Calculated properties

[ωB97M-V/SMD//B3LYP-D4] TS2 (Ga(OH)2(H2O)-AsH2 + HF, Ga–As cleavage, GaAs cluster model, aq.), 4 further explicit waters, etchant at 1 mol/L, a path on which the metal first binds the new group; at this point: H transfer: Ga–As(leaving group) Wiberg bond index = 0.80, IAO charge on the central Ga atom = 1.19 e, IAO partial charge of the leaving arsenic atom = 0.15 e